Computed values

K2RuF5 [C2/m] / r2SCAN / electron DOS mass m$_{de}$ 32 m_e / effective density of states in the conduction band at room temperature 4.6e+21 cm^-3 / gap to the next-higher conduction band in the same spin channel 0.95 eV / hole mass 28 m_e / m$_{dh}$* 17 m_e / effective density of states in the valence band at room temperature 1.7e+21 cm^-3
trigonal P2 Te1 Y3 [P$\bar{3}$m1, No. 164] / r2SCAN / mean Bader effective charge Q$_{B}$ of Y 1.79 e / mean Bader effective charge Q$_{B}$ of P -2.00 e / mean Bader effective charge Q$_{B}$ of Te -1.38 e
CaAcAsH2 [Cmcm] / r2SCAN / cell volume per atom 19.6 Å^3/atom
monoclinic F1 I1 Mn1 [P2$_{1}$/c, No. 14] / r2SCAN+U+rVV10 / intralayer electron effective mass 5.2 m_e / electron DOS mass m$_{de}$ 8.8 m_e / effective density of states in the conduction band at room temperature 6.5e+20 cm^-3 / gap to the next-higher conduction band in the same spin channel 0.00 eV / hole mass 7.4 m_e / effective mass of holes within the layers 5.5 m_e
monoclinic C$_{7}$H$_{2}$Ag$_{2}$O$_{6}$ [C2/c, No. 15] / r2SCAN+rVV10 / m$_{e}$* (6° from [100]) 4.4 m_e / electron m* at 6° relative to the a–b plane normal 12 m_e / electron effective mass along the b axis 28 m_e
monoclinic F2 Mn3 O4 [P2$_{1}$/c, No. 14] / r2SCAN+U / ∂E$_{g}$/∂p 1.0 meV/GPa / calculated V(dE_g/dV) -0.15 eV / calculated a$_{V}$ (lowest direct gap) -0.91 eV / d ln M/d ln V 0.28 / bulk modulus B 147 GPa
tetragonal Mo4 Nb5 Ru1 [P4/mmm, No. 123] / r2SCAN / shear elastic modulus 85.3 GPa / Young's modulus 228 GPa / ν 0.33 / mass per unit volume 9.54 g/cm^3 / bulk modulus B 230 GPa / universal anisotropic index 0.69
Pd5Pt [C2/m] / r2SCAN / local magnetic moment on Pt 0.50 Bohr magnetons